DFT results

crystal & space group & method & formation energy [eV per atom] \\
\hline
hexagonal ZnZr5 & P-62m & optB86b-vdW & -0.03 \\